bare Ru(0001) slab, reaction Hf(NEtMe)4 → Hf(NEtMe)3* + NEtMe* (Hf(NEtMe)4 = tetrakis(ethylmethylamido)hafnium) at a full inhibitor layer of bis(dimethylamino)dimethylsilane (bound by SiMe2(NMe2)2 → SiC6H17N2* + ½ H2; 1.9 per nm²), less one molecule per cell,, 1.57 nm² supercell / r²SCAN+rVV10 (remark: an unconfirmed saddle) / reacting Hf–N bond distance at the saddle point 2.82 Å / reacting Hf–Ru bond distance at the saddle point 3.11 Å / reacting N–Ru bond distance at the saddle point 2.08 Å